Computed values

Within LDA, Ba$_{2}$TiSnO$_{6}$ (space group #225) is found to have a lowest optical phonon at the zone centre (negative if imaginary) of 129.3 cm⁻¹, a mean electronic relative permittivity of 5.274, a long-wavelength refractive index (mean over directions) of 2.296 and a birefringence (extraordinary less ordinary index) of 0.000.
Ag2PbGeS4 (space group C2/m) was studied in PET-OMat-S (machine-learned potential), where its energy of formation equals -0.16 eV/atom. When Ag2PbGeS4 (phase not stated) is measured, the formation enthalpy is -303.6 kJ/mol (298 K, saturated solid solution based on the compound, extrapolated from 240-290 C, EMF).
Sn2PbSi5 (space group Cm) was studied in MACE-MPA-0 (machine-learned potential), where its lowest optical phonon at the zone centre (negative if imaginary) equals 45.99 cm⁻¹.
Ga$_{2}$AlN$_{3}$ (space group #119) (shear strain of +1.5% between the [100] and [001] directions) was studied in PBEsol, where its energy relative to the unstrained cell equals 1.240 meV/atom and its shear stress equals 2.397 GPa.
Mo$_{2}$CrN$_{3}$ (space group #36) ((001) in-plane biaxial strain of +1.2%) was studied in PET-OMat-S (machine-learned potential), where its energy relative to the unstrained cell equals 2.929 meV/atom and its mean in-plane stress, positive in tension equals 3.986 GPa.
A sheet of ZrPtSe2Te2 was studied in PBEsol, where its energy of formation equals -0.65 eV/atom.
Within SevenNet-l3i5 (machine-learned potential), PbSnSTe (space group #25) is found to have a volume of 31.8 Å³/atom.
Within optB88-vdW, GeSi3 (space group P21/m) is found to have a calculated smallest direct gap of 0.405 eV.
Li$_{2}$TaVS$_{6}$ (space group #146) was studied in PBEsol, where its mean electron mass equals 0.49 m_e.
Fe$_{3}$Pt$_{2}$Ni$_{5}$ (space group #12) ((001) in-plane biaxial strain of +1.5%) was studied in LDA, where its density of states within about 0.2 eV of the Fermi level equals 1.186 states/eV per atom, its spin polarisation near the Fermi level equals -67.05 % and its largest spin moment on one atom equals 2.825 μB.
Within PBE+D3(BJ), BiNbSe$_{4}$ (space group #10) ((100) in-plane biaxial strain of +4.5%) is found to have a volume of 26.3 Å³/atom.
potassium hexahydridoplatinate (space group #225) ((110) in-plane biaxial strain of +2.4%) was studied in LAK, where its calculated band gap equals 4.19 eV.